Calculated properties

According to PBEsol ΔSCF on HSE06 geometries, a Si atom (bonded to 2 O at 1.62 to 1.84 Å and 2 C at 1.85 to 1.87 Å; 1.9 Å from the defect's centre; 0.7 Å into the 4H-SiC from the interface) at a C vacancy (charge +2; 0.8 Å into the 4H-SiC from the interface) in a stack of SiO$_{2}$/4H-SiC(11-20) stack (remark: atoms' shifts narrowly missed their lab check; one small model of the interface; atoms move off their sites; the frozen core made Si's shifts 12% too large in test molecules) has a core-level Si 2p binding-energy shift (relative to the same atom without the defect) of 2.00 eV, an initial-state part of the Si 2p shift (relative to the same atom without the defect) of 1.91 eV and a final-state (screening) part of the Si 2p shift (relative to the same atom without the defect) of 0.09 eV.

At the HSE06 ΔSCF level, a Si atom (bonded to 1 O at 1.72 Å and 2 Si at 2.40 to 2.42 Å; 2.1 Å from the defect's centre; 0.3 Å into the Si from the interface) at an O vacancy with added 2 H (charge +2; 1.4 Å into the amorphous HfO2 from the interface) in a stack of HfO$_{2}$ on (001) silicon (remark: atoms' shifts narrowly missed their lab check; one small model of the interface; the passivant doesn't stay bonded at the defect; the frozen core made Si's shifts 12% too large in test molecules) shows a core-level Si 2p binding-energy shift (relative to the same atom without the defect) of -0.49 eV.